First-principles data

compound	space group	theory	calculated VBM–CBM gap [eV]
SrAl2ZrO6	#155	HSE06	5.01